Calculated properties

Task: estimate the G0W0 from r2SCAN + r2SCAN relaxation energies result for a Li substitutional on Si (LiSi) in alpha-Si3N4 (6c Wyckoff site, 4 N neighbors, mean distance 1.74 Å) (remark: a charge may not be stable; the carriers may be the host's own; the host's gap may be too narrow; not converged with the cell's size; not checked against measurements).
Answer: (3+/2+) triple donor level above the valence band 0.34 eV

Q: What does r2SCAN+rVV10 give for a wurtzite-type AlN(0001) capacitor with Ta-terminated TaC(111) electrodes at zero bias (d = 8 cation planes, B1-phase TaC strained to be commensurate with the film, one domain, abrupt junctions, P pointing toward higher plane numbers) (remark: not checked against measurements)?
A: The polar cation–anion off-centring along the film normal in cation layer 1 is 0.55 Å, the polar cation–anion off-centring along the film normal in cation layer 2 is 0.57 Å, the polar cation–anion off-centring along the film normal in cation layer 3 is 0.57 Å, the polar cation–anion off-centring along the film normal in cation layer 4 is 0.57 Å, the polar cation–anion off-centring along the film normal in cation layer 5 is 0.57 Å and the polar cation–anion off-centring along the film normal in cation layer 6 is 0.57 Å.